First-principles data

CCSD(T)//PBE0-D3(BJ) gives the gas-phase reaction Al(N(CH3)2)2(MeCp) → Al(MeCp) + CH3N(CH3)N(CH3)CH3 (remark: not checked against measurements) a reaction enthalpy at 298 K of 264.2 kJ/mol.

PBE0-D3(BJ)//ωB97X-D3(BJ) predicts that the gas-phase ligand exchange Ru(EtCp)(dmpd) + Al(CH3)3 → Ru(EtCp)(CH3) + Al(dmpd)(CH3)2 (dmpd: 2,4-dimethylpentadienyl) (remark: not checked against measurements) has a reaction enthalpy at 298 K of 265.2 kJ/mol.

RPBE//PBE0-D3(BJ) predicts that the gas-phase reaction Al(CH2CHCH2)(C2H5)2 → Al(C2H5)2 + CH2CHCH2 (remark: not checked against measurements) has a reaction enthalpy at 298 K of 228.3 kJ/mol.

r²SCAN-D4//ωB97X-D3(BJ) predicts that the gas-phase reaction between MoCl5 and SiCl3 yielding MoCl4 and SiCl4 by abstraction (remark: the same calculation in ωB97M-V missed its lab check on transition metals' reaction enthalpies) has a reaction enthalpy at 298 K of -241.2 kJ/mol.

PBE0-D3(BJ)//ωB97X-D3(BJ) predicts that the gas-phase addition RuO4 + N2H4 → RuO3(NH2NH)(OH) (remark: not checked against measurements; a species has a lower, rearranged form) has a reaction enthalpy at 298 K of -4.9 kJ/mol.

CCSD(T)//ωB97X-D3(BJ) gives MoO2F2 + CH3OH → MoO2(CH3O)F + HF (gas-phase protonolysis) (remark: the same calculation in ωB97M-V missed its lab check on transition metals' reaction enthalpies) a reaction enthalpy at 298 K of -1.7 kJ/mol.

ωB97M-V//PBE0-D3(BJ) gives the gas-phase reaction Al(iPr-amd)(CH3)2 → Al(CH3CH(CH2)NC(CH3)NCH(CH3)CH3)(CH3) + CH4 (iPr-amd: N,N'-diisopropylacetamidinate) (remark: not checked against measurements) a reaction enthalpy at 298 K of 134.2 kJ/mol.

PBE0-D3(BJ)//ωB97X-D3(BJ) gives the abstraction reaction IrH(CO)4 + H → Ir(CO)4 + H2 in the gas phase (remark: the same calculation in ωB97M-V missed its lab check on transition metals' reaction enthalpies; strong spin-orbit coupling is left out) a reaction enthalpy at 298 K of -124.0 kJ/mol.